r²SCAN gives B1 C3 Y3 [Cmcm] a wavelength (dip in reflectance) of 410 nm and a reflectance (dip in reflectance) of 28 %.

r²SCAN predicts that PuNH [F-43m] has a volume of 12.6 Å³ per atom.